Simulation summary

- Hf(OEt)4 adsorbed on α-cristobalite SiO2(101) with 4.9 single silanols per nm², intact molecule, surface coverage 0.61 nm^-2: RPBE-D3//r2SCAN+rVV10 (remark: the same calculation in r2SCAN+rVV10 missed its lab check; counts from the monomer, though the vapour can be largely dimers; at best metastable, as a reacted form is lower in r2SCAN+rVV10) E_ads (negative for stable adsorption) -1.24 eV